First-principles data

compound, symmetry, theory, result
PtAuZn₂, "P4/mmm, tetragonal", r2SCAN, "optical dielectric constant (real part, 633 nm) -12; absorptive part ε2 of the complex permittivity for 633 nm light 7.5"
Ba6Ag2Al, Immm, r2SCAN, average Bader charge of Ba 0.84 e; average Bader charge of Ag -1.36 e; average Bader charge of Al -2.04 e
Li₂PbNpBr₈, "P-1, triclinic", r²SCAN+rVV10, valence band effective density of states Nv at 300 K 4.6e+19 cm^-3; splitting between the top valence band and the next same-spin band 0.19 eV; absolute energy difference between the majority- and minority-spin VBMs 0.20 eV
Tl₃Zn₂MnF₉, "P-3m1, trigonal", r²SCAN+U, me* 0.52 m₀
ordered NaIn₀.₅Al₀.₅F₃, "R3, rhombohedral", r2SCAN, electric field gradient Vzz at In 2.94 ×10²¹ V/m²; asymmetry parameter η of the In EFG tensor 0.00; modulus of the indium nuclear quadrupole coupling e²Qq/h 54.8 MHz; highest In NQR frequency 9.13 MHz; electric field gradient Vzz at Al 0.25 ×10²¹ V/m²; asymmetry parameter η of the Al EFG tensor 0.00
AmMoO₆, "P2₁/c, monoclinic", r2SCAN, magnetization 0.13 T
TlIn₂Br₃, "P2₁/m, monoclinic", r²SCAN + spin-orbit coupling, valence-band spin splitting 0.00 meV; valence-band spin-splitting constant 0.00 eV Å; SOC-induced conduction-band spin splitting 0.00 meV; linear spin-splitting coefficient of the conduction band 0.00 eV Å
Mg₈AuSn₂, "Immm, orthorhombic", r2SCAN, electric field gradient Vzz at Sn -1.84 ×10²¹ V/m²; asymmetry parameter η of the Sn EFG tensor 0.81
Fe₂Sn₁₃, "P-1, triclinic", r2SCAN, heat of formation 0.20 eV per atom
C₁₂H₂₀MgN₂, "P-1, triclinic", r²SCAN+rVV10 shifted to the HSE06 gap, "calculated absorption onset relative to the band gap 0.03 eV; energy at which direct absorption first reaches 10 per micrometre 2.84 eV; linear absorption coefficient (direct transitions, 589 nm) 0.00 per μm; limiting efficiency of a 0.5-micrometre-thick solar cell based on the direct absorption spectrum 7.4 %"
Hf₃CuZn₈, "R3m, rhombohedral", r2SCAN, magnetization 0.11 T; P(EF) -15 %
Zr₃Ir₂PdAl₃, "P-62m, hexagonal", r2SCAN, bare intraband plasma frequency ħω_p 3.68 eV; lowest of the three principal unscreened plasma energies 1.80 eV; lowest volume plasmon energy Ep 16.89 eV; solar-weighted absorptance of an optically thick sample 43 %; visible light transmission (VLT) through a 10 nm film 17 %; hyperbolic bandwidth 0.00 eV
Ag₂PbMgCl₆, "R3, rhombohedral", r²SCAN+rVV10, electric field gradient Vzz at Pb 3.01 ×10²¹ V/m²; asymmetry parameter η of the Pb EFG tensor 0.00; electric field gradient Vzz at Mg 0.016 ×10²¹ V/m²; asymmetry parameter η of the Mg EFG tensor 0.00; modulus of the magnesium nuclear quadrupole coupling e²Qq/h 0.075 MHz; highest Mg NQR frequency 0.022 MHz
Mg₅ZnCl₁₂, "C2/m, monoclinic", r²SCAN+rVV10, heat of formation -2.09 eV per atom
Hf2TiSe4, C2/m, r2SCAN, resistivity–mean free path product along the worst axis 61.1 ×10⁻¹⁶ Ω m²
Y(HSeO₃)(SeO₃)·2H₂O, "P2₁2₁2₁, orthorhombic", r²SCAN+rVV10, shear modulus G 19.9 GPa; E-modulus 51.1 GPa; Poisson's coefficient ν 0.28; theoretical density 3.52 g/cm3; bulk modulus −V(∂P/∂V) 37.1 GPa; elastic anisotropy (universal index) 1.1
Ba₃LaTe₄, "Cmmm, orthorhombic", r²SCAN+rVV10, volume 40.1 Å^3/atom
CmOBr, "P4/nmm, tetragonal", r²SCAN+rVV10, energy above the ground-state hull 0.0 meV/atom; cohesive energy Ec 5.91 eV per atom; theoretical density 9.31 g/cm3; M_tot 0.00 μB per formula unit; spin-orbit-corrected formation energy per atom -3.063 eV per atom
CsInSiO4, Imm2, r2SCAN, "me* (DOS) 0.49 m₀; effective density of states at the conduction band edge at 300 K 8.7e+18 cm^-3; gap to the next-higher conduction band 2.25 eV; effective mass (holes) 4.3 m₀; m*_DOS,h 5.0 m₀; valence band effective density of states Nv at 300 K 2.8e+20 cm^-3"
Cu₂ZnGaS₄, "I-42m, tetragonal", r2SCAN, shear modulus G 31.0 GPa; E-modulus 82.8 GPa; Poisson's coefficient ν 0.34; theoretical density 4.38 g/cm3; bulk modulus −V(∂P/∂V) 84.0 GPa; elastic anisotropy (universal index) 0.96
Na3NpSn2Te6, C2/m, HSE06, calculated electronic band gap 0.00 eV
CaY₄Sb₅, "Immm, orthorhombic", r²SCAN+rVV10, D(EF) 0.26 per eV per atom
Y₁₂Zn₆Sn, "Im-3, cubic", r2SCAN, PDOS(EF) of yttrium 4d orbitals per eV per atom of Y 0.77; PDOS(EF) of zinc 3d orbitals per eV per atom of Zn 0.009; PDOS(EF) of tin 5s orbitals per eV per atom of Sn 0.005; PDOS(EF) of tin 5p orbitals per eV per atom of Sn 0.060
Pb6CdTeO10, C2221, r2SCAN, per-atom electron population of the occupied Pb(6s) states 1.7; occupied Pb 6s band centre relative to the VBM -5.62 eV; per-atom electron population of the occupied Pb(6p) states 1.1; occupied Pb 6p band centre relative to the VBM -2.59 eV; per-atom electron population of the occupied Cd(4d) states 9.9; occupied Cd 4d band centre relative to the VBM -6.68 eV